Computed values

When a Ga atom (neighbours O at 1.81, 1.81 and 1.88 Å; nearest metal Zn at 2.54 Å; 3.49 Å from the defect) at an O vacancy holding one H (charge 0; as H on metal; the missing O was bonded to 1 In and 2 Zn; nearest metals Zn at 1.9 Å, In at 2.4 Å, Zn at 2.9 Å, Ga at 3.1 Å and Ga at 3.4 Å) in amorphous InGaZnO4 of low density (5.24 g/cm³) is calculated with DFT-r2SCAN (remark: a learned potential made the glass; the structure isn't a minimum in HSE06; this form is never the stable one in HSE06), the net s spin on the atom (in its PAW sphere) is 0.046 electrons, the net p spin on the atom (in its PAW sphere) is 0.099 electrons and the net d spin on the atom (in its PAW sphere) is 0.019 electrons.